Calculated properties

PET-OMAD-S (machine-learned potential) run on In₄As₃Sb [#115] finished: Tr(κ_L)/3 at 300 K = 9.188 W/m·K, 300 K lattice thermal conductivity (LTC) transverse to the c axis = 9.873 W/m·K, c-axis component of the lattice thermal conductivity tensor at 300 K = 7.818 W/m·K, mean phonon thermal conductivity κ_ph at 300 K, excluding phonon-isotope scattering = 9.210 W/m·K
PBEsol run on normal spinel Mg₂TiO₄ finished: Tr(κ_L)/3 at 300 K = 25.92 W/m·K, mean phonon thermal conductivity κ_ph at 300 K, excluding phonon-isotope scattering = 26.48 W/m·K
r2SCAN run on Li3PTe4 [P-43m] (remark: doubtful: two programs disagree under PBEsol) finished: Tr(κ_L)/3 at 300 K = 0.754 W/m·K, mean phonon thermal conductivity κ_ph at 300 K, excluding phonon-isotope scattering = 0.761 W/m·K
PET-OMat-S (machine-learned potential) run on wurtzite CdS [P63mc], -1% uniaxial strain along [0001] finished: Tr(κ_L)/3 at 300 K = 15.54 W/m·K, 300 K lattice thermal conductivity (LTC) transverse to the c axis = 15.11 W/m·K, c-axis component of the lattice thermal conductivity tensor at 300 K = 16.39 W/m·K, mean phonon thermal conductivity κ_ph at 300 K, excluding phonon-isotope scattering = 16.28 W/m·K [measured: unstrained CdS (P63mc): thermal conductivity = 0.2 W/(cm K) (300 K), thermal conductivity = 20 W/(m K) (along c, 300 K); unstrained CdS (greenockite, P63mc): thermal conductivity = 14 W/(m K) (in the basal plane)]